Computed values

Cd-substituted perovskite SrTiO3 (1 Cd on Sr sites per 4 formula units) (stress-free, space group Amm2, pseudocubic axes a ≤ b ≤ c) was studied in DFT-LDA (remark: not checked against measurements), where its lattice constant a equals 3.813 Å, its lattice constant b equals 3.830 Å, its lattice constant c equals 3.845 Å, its volume per formula unit equals 56.15 Å³ and its mean bond angle at the anions that join octahedra equals 160.8 degrees. Pca21-phase HfO2 doped with 12.5% Y and 6.25% Si (cation-site basis) and containing 3.12% compensating O vacancies (O-site basis) (σ = 0, single SQS configuration, Hf26Y4Si2O62) was studied in DFT-LDA (remark: not checked against measurements; the polar phase is strongly distorted), where its lattice constant a equals 5.189 Å, its lattice constant b equals 5.014 Å and its lattice constant c equals 5.045 Å. rutile TiO2 ((101) film at 0% biaxial strain, space group P42/mnm, the ideal rutile cell's axes) was studied in r2SCAN+rVV10 (remark: not checked against measurements), where its lattice constant a equals 4.584 Å, its lattice constant b equals 4.584 Å, its lattice constant c equals 2.951 Å and its volume per formula unit equals 31.00 Å³. Within r2SCAN+rVV10, zinc blende Ga0.75Sc0.25N with Gd on 2.08% of the cation sites (stress-free, one quasi-random Ga35Sc12GdN48 cell) (remark: not checked against measurements) is found to have a lattice constant a of 4.601 Å.